Calculated properties

Task: estimate the r²SCAN+D3(BJ) result for substitutional titanium on the scandium site (Ti(Sc)) in ScBiSe3 (R3m) (14.3% Ti substitution).
Answer: unit cell dimension a 3.971 Å, unit-cell edge length c 28.70 Å, average of the 6 shortest interatomic distances from the doping site 2.674 Å and volume change per atom -0.724 %

Task: estimate the HSE06 result for a (001) slab of SrPb2F6 (Immm) (t_film = 18.6 Å).
Answer: E_surf 0.26 J m-2

Task: estimate the PET-OMAD-S (machine-learned potential) result for a neutral aluminum-on-hafnium antisite (Al(Hf)) in HfCu2Al (P63/mmc) (supercell size: 32 atoms, reference: pure elements).
Answer: E_f 1.17 eV

Task: estimate the MACE-MPA-0 (machine-learned potential) result for substitutional zinc on the aluminum site (Zn(Al)) (next to 6 Al, 4 Co and 4 Cu) in CoNi2Cu2Al5 (P4mm) (site fraction 1/20).
Answer: substitutional energy 0.66 eV

Q: What does PET-OMat-S (machine-learned potential) give for a (110) slab of MgNi2Al (Fm-3m) (t_film = 10.3 Å)?
A: The E_surf is 1.35 J m-2.

Task: estimate the TPSSh result for a neutral aluminum-on-gallium antisite (Al(Ga)) (site 1 of 2) in Ga4Al3As7 (P1) (42-site supercell).
Answer: theoretical largest Eg near the Fermi energy 2.037 eV and theoretical occupied-unoccupied gap 2.037 eV

Task: estimate the r²SCAN result for substitutional rhodium on the titanium site (Rh(Ti)) in β-barium orthotitanate (site fraction 1/4).
Answer: theoretical largest Eg near the Fermi energy 0.821 eV and theoretical occupied-unoccupied gap 0.717 eV

Q: What does GGA-PBEsol give for MnCo5Ni4 (Pmmm) (remark: doubtful)?
A: The isotropic aggregate VP is 6.585 km/s, the S-wave velocity of the polycrystalline material is 3.738 km/s and the elastic-constant Debye temperature TD is 567.8 K.

Q: What does HISS give for a neutral aluminum vacancy (V(Al)) (next to 6 Al and 8 Sc) in Sc4IrAl3 (Pmmm) (32-site supercell)?
A: The average DOS within approximately ±0.4 eV of the Fermi level is 0.305 states/eV per atom.

Task: estimate the r²SCAN result for a neutral thallium-on-cobalt antisite (Tl(Co)) in thallium cobalt trichloride (P63/mmc) (30-site supercell).
Answer: net spin magnetisation per cell 14 μB and largest atomic spin magnetic moment 2.522 μB

Q: What does r²SCAN give for a (010) slab of NaTmS2O8 (P21/m) (t_film = 6.9 Å)?
A: The ionization potential is 7.70 eV.

Task: estimate the N12 result for a (100) slab of BaAuZnGa2 (I-4m2) (t_film = 9.2 Å).
Answer: E_vac − EF 3.17 eV

Task: estimate the EAM (force field) result for Ti2CoAl (R3m) (remark: doubtful: it relaxed to a cell whose proportions differ from the given one's by over 8%).
Answer: C44 29.52 GPa, VRH Poisson's ratio 0.337, isotropic aggregate VP 5.573 km/s, S-wave velocity of the polycrystalline material 2.765 km/s and elastic-constant Debye temperature TD 367.5 K

Q: What does HSE03 give for a neutral tantalum vacancy (V(Ta)) (site 2 of 5) in Zr3Ta5C8 (Cm) (48-site supercell)?
A: The average DOS within approximately ±0.4 eV of the Fermi level is 0.208 states/eV per atom.

Q: What does AM05 give for substitutional tin on the magnesium site (Sn(Mg)) (next to 3 Mg, 3 Pd and 1 Zn) in Mg6Pd2Zn (P-3m1) (site fraction 1/24) (remark: doubtful: it includes the strain energy of another functional's geometry)?
A: The substitutional energy is -0.26 eV.

Task: estimate the GGA-PBEsol result for MnAl3 (P42/mnm).
Answer: density 3.554 g/cm³, average distance from each atom to its closest neighbor 2.407 Å, unit cell dimension a 6.198 Å, unit-cell edge length c 6.612 Å and average bond length from Al to its 2 closest atoms 2.433 Å
Experimentally, MnAl3 (phase not stated) has a density of 3.896 g/cm³ (X-ray).